DFT results

crystal  system  method  remark  result
hydroxylated monoclinic HfO2(-111), with 2.3 terminal OH and 2.3 bridging OH per nm²  S atom (bonded to 3 O and C) of intact adsorbed MeSO3H, coverage 0.76 per nm²  PBEsol ΔSCF on r2SCAN+rVV10 geometries  its lab check passed, but had no case like this; at best metastable, as a reacted form is lower  binding energy E$_{b}$ of the sulfur 2p3/2 level with respect to the vacuum level of the surface without adsorbates (calibrated to one measured line) 174.69 eV
RuAl(110) (clean surface)  S atom (bonded to 2 C, and to Ru and Al of the surface) of intact adsorbed thiophene, adsorption density 1.00 nm⁻²  r2SCAN ΔSCF on r2SCAN+rVV10 geometries  its lab check passed, but had no case like this; at best metastable, as a reacted form is lower  S 2p3/2 BE (vs. E$_{F}$, one-point calibration to experiment) 163.10 eV
Ru(0001) (clean surface)  S atom (bonded to 3 Ru of the surface) of reacted COS (split into CO (on Ru) and S (on Ru)), adsorption density 0.99 nm⁻²  RPBE ΔSCF on r2SCAN+rVV10 geometries  its lab check passed, but had no case like this; other products may be lower  S 2p3/2 BE (vs. E$_{F}$, one-point calibration to experiment) 161.59 eV
Mo(110) (clean surface)  S atom (bonded to H and C, and to 2 Mo of the surface) of intact adsorbed BuSH, adsorption density 0.89 nm⁻²  RPBE ΔSCF on r2SCAN+rVV10 geometries  its lab check passed, but had no case like this; at best metastable, as a reacted form is lower  S 2p3/2 BE (vs. E$_{F}$, one-point calibration to experiment) 163.98 eV